DFT results

DFT-r2SCAN gives one Br atom captured by the Ta monovacancy in hexagonal TaN (P-62m, no. 189) (energetically preferred site on the tantalum sublattice, bromine adjacent to 6 N and 1 Ta) (remark: not checked against measurements; the small cell strains the interstitial, raising its energy; includes the vacancy's move to another kind of site) an interstitial Br–vacancy binding energy without zero-point correction (positive = attractive) of 4.95 eV and an interstitial Br–vacancy binding energy including zero-point energy (positive = attractive) of 4.97 eV. DFT-r2SCAN gives one Br atom captured by the Al monovacancy in cubic IrAl (Pm-3m, no. 221) (Br coordinated by 8 Ir and 6 Al) (remark: not checked against measurements; the real crystal is probably full of vacancies, unlike this ideal one; the small cell strains the interstitial, raising its energy) an interstitial Br–vacancy binding energy without zero-point correction (positive = attractive) of 5.40 eV and an interstitial Br–vacancy binding energy including zero-point energy (positive = attractive) of 5.43 eV.